{"compound": "Fe₅CoGe₆(010) surface", "space_group": "P2/m, no. 10", "system": "top layer 4 Ge, then Fe₅CoGe₂", "method": "DFT (r2SCAN)", "vacuum work function [eV]": 4.91}
{"compound": "Cu₂HgSiTe₃Se(111̄) surface", "space_group": "Cm, no. 8", "system": "top layer half a plane of Hg, then Te, from the bulk band edges", "method": "hybrid DFT (HSE06)", "valence band maximum below the vacuum level [eV]": 4.81}
{"compound": "Na2SnO3", "space_group": "C2/c", "system": "(001) surface, ending in half a plane of Na over 3 O, from the bulk band edges", "method": "DFT (r2SCAN)", "electron affinity (EA) [eV]": -0.54}
{"compound": "open-framework Si (Si24)", "space_group": "Cmcm", "system": "(001) surface, ending in Si over Si and Si", "method": "DFT (r2SCAN)", "surface energy σ [J/m²]": 1.11, "experimental value": "Si (Fd-3m): surface energy 1.23 J/m² ({111} implied)"}
{"compound": "YRu₂P₂(101) surface", "space_group": "I4/mmm, no. 139", "system": "top layer P, then Ru", "method": "DFT (r2SCAN)", "vacuum work function [eV]": 4.89}
{"compound": "Y₂ZnS₄", "space_group": "Pnma, no. 62", "system": "substitutional vanadium impurity at the Zn site", "method": "r2SCAN with HSE06 band edges", "remark": "further charges may be stable", "PL FWHM (300 K, hole capture, initial charge 0) [eV]": 0.44}
{"compound": "Mg₀.₃₇₅Ni₀.₆₂₅WO₄", "space_group": "P2/c, no. 13", "system": "statistically disordered mixed crystal", "method": "r2SCAN+U", "⟨dNN(Ni–O)⟩ [Å]": 2.07, "⟨dNN(Mg–O)⟩ [Å]": 2.08}
{"compound": "Mg2PN3", "space_group": "Cmc21", "system": "Nd on Mg's site", "method": "r2SCAN with HSE06 band edges", "zero-phonon transition energy for hole capture by the q = 0 defect [eV]": 4.03, "Franck–Condon shift for hole capture at charge 0 [eV]": 0.84, "average phonon energy ⟨ħω⟩ for hole trapping at a defect of charge 0 [meV]": 78, "S (Huang–Rhys, lower bound) for h⁺ capture at q = 0": 10.9, "classical barrier for nonradiative hole capture in charge state 0 [eV]": 3.03, "peak photon energy emitted if hole capture by the 0 charge state is radiative [eV]": 3.19}
{"compound": "CaSc2S4", "space_group": "Pnma", "system": "F on S's site, site 4c at 0.47 0.25 0.28, in the growth that favours it most", "method": "r2SCAN with HSE06 band edges", "E_form at the VBM (q = +1) [eV]": -1.05, "E_form at the VBM (q = 0) [eV]": 1.19}
{"compound": "β-gallium(III) oxide", "system": "complex formed by a substitutional Hf impurity at the Ga site and a substitutional Be impurity at the Ga site", "method": "hybrid DFT (HSE06)", "total magnetic moment in charge state +1 [Bohr magnetons]": 1, "total magnetic moment in charge state 0 [Bohr magnetons]": 0}
{"compound": "CaF2", "space_group": "Fm-3m", "system": "vacancy of F next to a vacancy of F", "method": "DFT (r2SCAN)", "complex binding energy for (v_F–v_F)⁺² formed from v_F⁺¹ + v_F⁺¹ (positive if bound) [eV]": -0.89, "complex binding energy for (v_F–v_F)⁺¹ formed from v_F⁰ + v_F⁺¹ (positive if bound) [eV]": 0.28, "complex binding energy for (v_F–v_F)⁰ formed from v_F⁰ + v_F⁰ (positive if bound) [eV]": 0.34, "complex binding energy for (v_F–v_F)⁻¹ formed from v_F⁻¹ + v_F⁰ (positive if bound) [eV]": 0.44}
{"compound": "BaAu₂", "space_group": "P6/mmm, no. 191", "system": "aluminum dissolved at low concentration", "method": "DFT (r2SCAN)", "remark": "it replaces Au; with a chemical potential of -0.87 eV for the replaced atom", "ΔH_sol (elemental solute reference) [eV]": -0.16}
{"compound": "Sb2AsSe2", "space_group": "C2/m", "system": "(10-1) surface, ending in Sb over Se and As", "method": "r2SCAN+rVV10", "surface energy σ [J/m²]": 0.44}
{"compound": "C₆H₁₂Ga₄O₁₈P₆(010) surface", "space_group": "P1̄, no. 2", "system": "top layer Ga, then O", "method": "r2SCAN+rVV10", "outward displacement of the outermost Ga atoms relative to the slab centre [Å]": -0.85}
{"compound": "WO₃ (tungsten(VI) oxide)", "space_group": "P4̄2₁m, no. 113", "system": "interstitial Cu atom, in the growth that favours it most", "method": "r2SCAN with HSE06 band edges", "remark": "further charges may be stable; The perfect crystal gains by a distortion that a defect or a carrier set off in another calculation, so it is probably unstable at 0 K, and these numbers are for the undistorted form", "ΔHf (EF = E_VBM + Eg/2) [eV]": -1.05}
{"compound": "monoclinic ZrO2", "space_group": "P21/c", "system": "Ca on Zr's site next to a vacancy of O", "method": "DFT (r2SCAN)", "lowest total energy found for defects 4.91 Å apart minus that of the nearest pair in the 0 charge state [eV]": 0.86, "lowest total energy found for defects 5.02 Å apart minus that of the nearest pair in the 0 charge state [eV]": 0.87}
{"compound": "zinc-blende SiGe", "space_group": "F-43m", "system": "B on Ge's site next to a vacancy of Ge, an ordered alloy", "method": "hybrid DFT (HSE06)", "remark": "B_Ge–v_Ge(0) can rearrange into a lower defect", "total magnetic moment in charge state 0 [Bohr magnetons]": 1}
{"compound": "LuCo2Ge2", "space_group": "I4/mmm", "system": "neutral Co vacancy, Co-rich", "method": "DFT (r2SCAN)", "ΔEf without atomic relaxation [eV]": 1.05, "change in net magnetic moment [Bohr magnetons]": 0.8}
{"compound": "anti-bixbyite magnesium nitride", "system": "N vacancy defect, site 8a at 0 0 0", "method": "r2SCAN with HSE06 band edges", "no-phonon line energy for electron trapping by the defect in charge state +2 [eV]": 1.66, "lattice relaxation energy for electron capture by the +2 charge state [eV]": 0.56, "mean energy of the phonons coupled to electron capture by a center of charge +2 [meV]": 50, "lower bound on the HR factor for electron capture at charge +2": 11.1, "classical barrier for nonradiative electron capture in the +2 charge state [eV]": 0.54, "vertical emission energy for radiative electron capture by the +2 state [eV]": 1.10}
{"compound": "Sr₂NiScPO₃(110) surface", "space_group": "P4/nmm, no. 129", "system": "top layer half a plane of NiO₂, then Sr₂ScPO", "method": "DFT (r2SCAN)", "outward displacement of the outermost Ni atoms relative to the slab centre [Å]": -0.47, "outward displacement of the outermost O atoms relative to the slab centre [Å]": -0.32}
{"compound": "Ag2SnSe3", "space_group": "Imm2", "system": "interstitial Ag", "method": "hybrid DFT (HSE06)", "(+1/0) charge transition level above the VBM [eV]": 0.05, "(+1/0) charge transition level below the CBM [eV]": 0.06}
{"compound": "C₂₀H₃₁N₈O₁₁V₃Zn₂(010) surface", "space_group": "P1, no. 1", "system": "top layer C, then O, 3 H (out of 4 H) and N, from the bulk band edges", "method": "hybrid DFT (HSE06)", "electron affinity (EA) [eV]": 3.66}
{"compound": "α-PbO2-type germania(010) surface", "system": "top layer 2 O, then Ge, from the bulk band edges", "method": "DFT (r2SCAN)", "electron affinity (EA) [eV]": 5.46}
{"compound": "hexagonal Li3P", "space_group": "P63/mmc", "system": "P vacancy", "method": "r2SCAN with HSE06 band edges", "remark": "further charges may be stable", "unpaired-spin count for q = +2": 1, "unpaired-spin count for q = +1": 0.00}